First-principles data

reaction Ru(Me-amd)2(CO)2* → Ru(CH3NC(CH3)NCH2)(Me-amd)(CO)2* + H* on Ru(0001) precovered with 5.0 CH3 per nm², 1.59 nm² cell, Me-amd: N,N'-dimethylacetamidinate by optB88-vdW//rev-vdW-DF2 (remark: the same calculation in rev-vdW-DF2 missed its lab check on clean surfaces' barriers) -> Ea from the adsorbed reactant 0.68 eV
elimination of one CH3CH(CH2)CH3 ligand from surface-bound Al(CH3CH(CH2)CH3)2(cyclopentadienyl), leaving Al(CH3CH(CH2)CH3)(cyclopentadienyl)* and CH3CH(CH2)CH3* on the Al-terminated (100) face of NiAl by RPBE//rev-vdW-DF2 (remark: a bond is so stretched that an adsorbate may be little more than its pieces; an adsorbate's ring lies on the surface, and has nearly left its metal) -> Ea from the adsorbed reactant 0.91 eV
AlCl3F(a) → AlCl3(a) + F(a) on RuAl(110)-Al/Ru by RPBE//rev-vdW-DF2 (remark: DFT didn't follow the whole path) -> Ea from the adsorbed reactant 0.88 eV
decomposition of surface-bound CH3CCH to surface-bound CH2CCH and hydrogen adatom on Ir(100) by r2SCAN+rVV10//rev-vdW-DF2 (remark: the same calculation in rev-vdW-DF2 missed its lab check) -> Ea from the adsorbed reactant 0.57 eV, saddle-point energy with respect to the gaseous reactant -3.46 eV
reaction Al(Me-amd)* → Al* + Me-amd* on Al/Cu-terminated θ-CuAl2(101), Me-amd: N,N'-dimethylacetamidinate by rev-vdW-DF2 (remark: this method missed its lab check) -> Ea from the adsorbed reactant 0.53 eV
reaction Rh(acac)(cod)* → Rh(cyclo[CH2CH2CHCHCH2CHCHCH])(acac)* + H* on Rh(111) precovered with 23.5 B per nm², 1.57 nm² cell, acac: acetylacetonate, cod: 1,5-cyclooctadiene by RPBE//rev-vdW-DF2 (remark: the surface itself rearranges; an adsorbed state may be short-lived; the layer has a lower arrangement that the search missed; the search may have missed a lower arrangement of the layer) -> Ea from the adsorbed reactant 2.01 eV
reaction Ni(CH2CHCH2)2* → Ni(CH2CHCH2)(CH2CHCH)* + H* on Ni-terminated δ-Ni2Si(100) (axes b < a < c) precovered with 13.4 Si per nm², 1.05 nm² cell by optB88-vdW//rev-vdW-DF2 (remark: the same calculation in rev-vdW-DF2 missed its lab check on clean surfaces' barriers; the surface itself rearranges) -> Ea from the adsorbed reactant 1.26 eV, saddle-point energy with respect to the gaseous reactant -1.59 eV
reaction MoO2(acac)2* → MoO(acac)2* + O* on Mo(321) precovered with 5.4 CH3 per nm², 1.67 nm² cell, acac: acetylacetonate by rev-vdW-DF2 (remark: this method missed its lab check on clean surfaces' barriers; the layer rearranges into a higher form than its reference, and a lower one may exist; the barrier may be far too high, as the path may not begin at the reactant's lowest pose; the search may have missed a lower arrangement of the layer) -> Ea from the adsorbed reactant 1.57 eV
reaction HfCpCl2* → HfCpCl* + Cl* on Hf/N-terminated HfN(100) by optB88-vdW//rev-vdW-DF2 (remark: the same calculation in rev-vdW-DF2 missed its lab check) -> Ea from the adsorbed reactant 0.44 eV
reaction cyclo[CH2CH2CH2CH2CH2CH2]* → cyclo[CH2CH2CH2CH2CH2CH]* + H* on Si-terminated C49-TiSi2(021) (axes a < c < b) by RPBE//rev-vdW-DF2 (remark: the reactant is unbound in this method, so this means little) -> Ea from the adsorbed reactant 1.78 eV
F transfer to the surface (MoF6* → MoF5* + F*) on the Si-terminated Mo3Si(110) slab with a preadsorbed H layer of 14.8 atoms nm⁻², 1.35 nm² cell by r2SCAN+rVV10//rev-vdW-DF2 (remark: the same calculation in rev-vdW-DF2 missed its lab check on clean surfaces' barriers) -> Ea from the adsorbed reactant 0.35 eV
elementary step Mo(NH3)(PF3)3* → Mo(NH2)(PF3)3* + H* on β-Mo2N(001) (Mo/N termination) by RPBE//rev-vdW-DF2 (remark: only an estimate, as no saddle converged) -> Ea from the adsorbed reactant 0.55 eV
surface reaction SiF2CH3_ads → CH3_ads + SiF2_ads over Pt(111) by r2SCAN+rVV10//rev-vdW-DF2 (remark: the same calculation in rev-vdW-DF2 missed its lab check) -> Ea from the adsorbed reactant 0.44 eV
reaction Ti(CH3)2Cp2* → Ti(CH2)(CH3)Cp2* + H* on Si/Ti-terminated Ti5Si3(0001) by rev-vdW-DF2 (remark: this method missed its lab check; the program warned about an electronic state; only an estimate, as no saddle converged) -> Ea from the adsorbed reactant 0.57 eV, saddle-point energy with respect to the gaseous reactant -1.25 eV
H atom transfer from adsorbed CH3 to the Al-terminated Ni2Al3(10-11) surface, leaving CH2* by rev-vdW-DF2 (remark: this method missed its lab check) -> Ea from the adsorbed reactant 1.44 eV
surface reaction SiCl3CH3_ads → CH3_ads + SiCl3_ads over Co(0001) by rev-vdW-DF2 (remark: this method missed its lab check; the path may rise further; only an estimate, as no saddle converged; further bonds break past the saddle) -> Ea from the adsorbed reactant 1.02 eV, saddle-point energy with respect to the gaseous reactant 0.55 eV